trigonal KCaPuCl<sub>6</sub> [P-31c] | HSE06 hybrid DFT | calculated minimum direct band gap 3.71 eV
C14H28CoNa2O20 [P-1] | r²SCAN+U+rVV10 shifted to the HSE06 gap | direct absorption edge (α = 1 μm⁻¹) 3.73 eV | calculated absorption threshold measured from the band-gap energy 0.06 eV | direct absorption edge (α = 10 μm⁻¹) 3.74 eV | direct absorption coefficient at 589 nm 0.00 per μm | ideal solar conversion efficiency of a 0.5 micron thick PV cell without phonon-assisted absorption 0.5 %